DFT results

Compound & Symmetry & Case & Theory & Result \\
\hline
A15 Ta3Sn & - & - & HSE03 & DOS near EF (about ±0.2 eV) 0.870 states/eV per atom \\
Fe1 Ta1 Te3 & P21/m, No. 11 & spin-paired calculation & rev-vdW-DF2 & DOS near EF (about ±0.2 eV) 0.747 states/eV per atom; energy relative to the ferromagnetically initialized state 193.9 meV per Fe atom \\